First-principles data

bodieite (Bi2SO10Te2), n-type carriers by HSE06 with spin–orbit coupling => maximum power factor per unit relaxation time (PF/τ) at room temperature 7.4 ×10¹⁰ W/(m K² s), maximum power factor per unit relaxation time (PF/τ) at 600 K 10 ×10¹⁰ W/(m K² s), maximum power factor per unit relaxation time (PF/τ) at 900 K 10 ×10¹⁰ W/(m K² s)